Within r2SCAN+rVV10 and r2SCAN, aurous chloride (I4_1/amd) is found to have a mean LO phonon frequency ωLO of 21 meV.
Within r2SCAN+rVV10 and r2SCAN, InSiS3 (P-31m) is found to have a mean LO phonon frequency ωLO of 32 meV.
Within r2SCAN, CaMg5S6 (C2/m) is found to have a mean LO phonon frequency ωLO of 47 meV.
Within r2SCAN, YScWO6 (P-31c) is found to have a mean LO phonon frequency ωLO of 75 meV.
Pb2GeS4 (P2_1/c) was studied in r2SCAN+rVV10 and r2SCAN, where its mean LO phonon frequency ωLO equals 23 meV.
Sr2ZnGe2OS6 (P-42_1m) was studied in r2SCAN, where its mean LO phonon frequency ωLO equals 35 meV.
CdInPSe (R3m) was studied in r2SCAN+rVV10 and r2SCAN, where its mean LO phonon frequency ωLO equals 32 meV.
Ca3AlSb3 (Pnma) was studied in r2SCAN+rVV10 and r2SCAN, where its mean LO phonon frequency ωLO equals 25 meV.